Task: estimate the PBE result for orthorhombic SmPtGe in Imm2.
Answer: ΔEf -1.1 eV atom⁻¹

Task: estimate the r2SCAN result for cubic YMnPd2 in Fm-3m.
Answer: ΔEf -0.7 eV atom⁻¹

Q: What does r2SCAN give for hexagonal HfNi3Be2 in P6/mmm?
A: The calculated E_gap is 0.0 eV.

Q: What does r2SCAN give for tetragonal RhPdCd2H2 in P4/mmm?
A: The ΔEf is -0.2 eV atom⁻¹.